Calculated properties

Q: What does PBE give for monoclinic Ge1 I3 Na1 in P21/m, #11?
A: The avg. NN distance at the Na site (7 neighbors) is 3.546 Å.